Simulation summary

amorphous HfO2 with 6.7 OH groups/nm², Al atom (bonded to O and 2 C, and to O of the surface) of intact adsorbed AlMe2(OiPr), 0.84 nm⁻² coverage
functional: r2SCAN+rVV10
remark: one small patch, and a learned potential made the glass
r(Al-O): 1.83 Å
r(Al-C): 1.96 Å
bond length between adsorbate Al and surface O: 1.86 Å
height h above the top non-H atom of the adsorbate-free slab: -1.1 Å

pristine α-Al2O3(0001), surface Al atom (bonded to 3 O; level with the surface's top heavy atom; one of 7 alike)
functional: r2SCAN+rVV10
r(Al-O): 1.69 Å

AlN(10-10), with one NH2 on each top Al and one H on each top N, Al atom (in C4H10AlO; bonded to O and C, and to 2 N of the surface) of the adsorbed product of the step N-H* + AlMe2(OiPr) → N-AlMe(OiPr)* + CH4, coverage 1.08 per nm²
functional: r2SCAN+rVV10
remark: the product may have lower forms
r(Al-O): 1.77 Å
r(Al-C): 1.98 Å
closest Al–N contact distance to the surface: 1.92 Å
longest adsorbate–surface Al–N bond: 1.94 Å
height h above the top non-H atom of the adsorbate-free slab: 0.1 Å